Computed values

RPBE run on a single Mn adatom on Rh(111) under 1.5% of biaxial compression (remark: the same calculation in r2SCAN+rVV10 missed its lab check on metal adatoms) finished: adsorption energy relative to the free atom (negative = bound) = -3.034 eV
RPBE run on a single Mg adatom on Ta(110) (remark: the same calculation in r2SCAN+rVV10 missed its lab check on metal adatoms) finished: adsorption energy relative to the free atom (negative = bound) = -1.735 eV
DFT-PBEsol run on single chromium atom on the (110) face of aluminum (remark: the same calculation in r2SCAN+rVV10 missed its lab check on metal adatoms; the adatom is metastable, as it's lower once it enters or rearranges the surface) finished: adsorption energy relative to the free atom (negative = bound) = -3.306 eV
HSE06+D3(BJ)//r2SCAN+rVV10 run on a single Al adatom on Si(100)-(2×1), with one OH and one H on each dimer, and every OH on the same side of the row (remark: the same calculation in r2SCAN+rVV10 missed its lab check on metal adatoms; the adatom is only metastable, as it can react with the surface; may depend on the cell and k-mesh) finished: adsorption energy relative to the free atom (negative = bound) = -1.819 eV
DFT-PBEsol run on isolated Ag adatom on Cu(110) under 1.5% biaxial tensile strain (remark: the same calculation in r2SCAN+rVV10 missed its lab check on metal adatoms) finished: adsorption energy relative to the free atom (negative = bound) = -3.064 eV